Task: estimate the r²SCAN result for monoclinic Cd₁₀SeSTe₈ (Pm).
Answer: harmonic average of the effective mass of holes over crystal directions 0.218 m_e and enthalpy of mixing ΔH_mix from the Cm end members Cd₅STe₄ and Cd₅SeTe₄ -0.448 meV per atom

Q: What does LAK give for orthorhombic lanthanum scandium tantalum oxide LaScTa₂O₈ (C222) (remark: doubtful)?
A: The harmonic average of the effective mass of holes over crystal directions is 2.101 m_e.

Task: estimate the LDA result for monoclinic As₂Se₃ (P2₁/c).
Answer: harmonic average of the effective mass of holes over crystal directions 0.446 m_e

Task: estimate the GGA-PBEsol result for rhombohedral FeBiLaScO₆ (R3) (remark: not the ground state; doubtful).
Answer: harmonic average of the effective mass of holes over crystal directions 3.285 m_e and enthalpy of mixing ΔH_mix from the R3 end members ScBi₂FeO₆ and ScLa₂FeO₆ 4.601 meV per atom

Q: What does rev-vdW-DF2 give for a nanosheet of trigonal ScGe₂SbSe₅ (P3m1) (1-layer-thick film)?
A: The harmonic average of the effective mass of holes over crystal directions is 0.281 m_e.

Q: What does GGA-PBE give for monoclinic Al₃Ga₂As₂P₃ (Cm)?
A: The harmonic average of the effective mass of holes over crystal directions is 0.355 m_e and the largest normal-mode wavenumber at the simulation cell's Brillouin-zone center is 426.2 cm^-1.

Task: estimate the r²SCAN result for rhombohedral LaNaOSe (R3m) (remark: doubtful).
Answer: harmonic average of the effective mass of holes over crystal directions 0.770 m_e

Q: What does r2SCAN+rVV10 give for a nanosheet of orthorhombic lead bromide PbBr₂ (Pnma) (thickness of 2 layers)?
A: The harmonic average of the effective mass of holes over crystal directions is 1.281 m_e.

Task: estimate the r²SCAN result for a nanosheet of monoclinic hafnium titanium sulfide HfTiS₄ (P2/m) (thickness of 2 layers).
Answer: harmonic average of the effective mass of holes over crystal directions 0.223 m_e

Task: estimate the GGA-PBEsol result for monoclinic cadmium aluminum gallium selenide Cd₂AlGa₃Se₈ (C2).
Answer: harmonic average of the effective mass of holes over crystal directions 0.292 m_e and enthalpy of mixing ΔH_mix from the I-4 end members CdGa₂Se₄ and CdAl₂Se₄ 0.212 meV per atom

Task: estimate the GGA-PBE result for tetragonal ZrHfGe₂O₈ (P422) (remark: doubtful).
Answer: harmonic average of the effective mass of holes over crystal directions 2.086 m_e

Q: What does PBEsol+D3(BJ) give for a nanosheet of rhombohedral In₂TeSe (R3m) (thickness of 2 layers)?
A: The harmonic average of the effective mass of holes over crystal directions is 1.946 m_e.

Task: estimate the r²SCAN result for In2Al8P5Sb4As (Cm).
Answer: harmonic average of the effective mass of holes over crystal directions 0.299 m_e and enthalpy of mixing ΔH_mix from the Cm end members In₂Al₈P₅Sb₅ and In₂Al₈P₅As₅ 7.325 meV per atom

Q: What does GGA-PBEsol give for trigonal barium zirconium tin oxide Ba₃Zr₂SnO₉ (P-3m1) (remark: doubtful)?
A: The harmonic average of the effective mass of holes over crystal directions is 1.133 m_e.

Task: estimate the LDA result for orthorhombic cadmium palladium oxide CdPdO₂ (Pmna) (remark: doubtful).
Answer: harmonic average of the effective mass of holes over crystal directions 1.177 m_e

Task: estimate the RPBE result for Al2B4PN5 (C222).
Answer: harmonic average of the effective mass of holes over crystal directions 0.693 m_e

Q: What does GGA-PBEsol give for orthorhombic GaAlSc₄Y₂N₈ (Cmmm)?
A: The harmonic average of the effective mass of holes over crystal directions is 0.402 m_e, the isotropic shear modulus μ (Hill approximation) is 130.7 GPa, the Young's modulus (Voigt–Reuss–Hill average) is 321.1 GPa, the largest normal-mode wavenumber at the simulation cell's Brillouin-zone center is 673.8 cm^-1, the Poisson's ratio (Voigt–Reuss–Hill average) is 0.229 and the speed of sound (longitudinal, polycrystalline) is 8.545 km/s.

Task: estimate the GGA-PBE result for rhombohedral aluminum indium gallium oxide AlIn₂GaO₆ (R3) (remark: doubtful).
Answer: harmonic average of the effective mass of holes over crystal directions 2.014 m_e

Task: estimate the GGA-PBEsol result for orthorhombic cesium potassium silver oxide CsKAg₂O₂ (Immm) (remark: doubtful).
Answer: harmonic average of the effective mass of holes over crystal directions 3.095 m_e

Task: estimate the GGA-PBE result for tetragonal indium phosphide InP (I-4m2).
Answer: harmonic average of the effective mass of holes over crystal directions 0.088 m_e
In experiments on InP (F-43m), the hole mass is 0.64 m_e (density-of-states).

Q: What does r²SCAN give for Cd3Hg3Be5ZnS12 (P31m)?
A: The harmonic average of the effective mass of holes over crystal directions is 0.479 m_e and the enthalpy of mixing ΔH_mix from the P3m1 end members CdHgZn₂S₄ and CdHgBe₂S₄ is -0.251 meV per atom.

Task: estimate the GGA-PBEsol result for trigonal Al₆Sb₅As (P31m).
Answer: harmonic average of the effective mass of holes over crystal directions 0.216 m_e, isotropic shear modulus μ (Hill approximation) 29.28 GPa, Young's modulus (Voigt–Reuss–Hill average) 74.88 GPa, largest normal-mode wavenumber at the simulation cell's Brillouin-zone center 334.6 cm^-1 and enthalpy of mixing ΔH_mix from the P63mc end members AlSb and AlAs 8.969 meV per atom

Task: estimate the GGA-PBEsol result for SnC3Si8 (Cm).
Answer: harmonic average of the effective mass of holes over crystal directions 0.319 m_e, isotropic shear modulus μ (Hill approximation) 86.41 GPa, Young's modulus (Voigt–Reuss–Hill average) 211.2 GPa, largest normal-mode wavenumber at the simulation cell's Brillouin-zone center 813.1 cm^-1, enthalpy of mixing ΔH_mix from the Cm end members SnSi₂ and CSi₂ -46.56 meV per atom and Poisson's ratio (Voigt–Reuss–Hill average) 0.222

Q: What does GGA-PBEsol give for monoclinic Ga₂Tl₂SeTe₂S (Pm) (remark: doubtful: the gap is so narrow that the bands may be inverted)?
A: The harmonic average of the effective mass of holes over crystal directions is 0.458 m_e.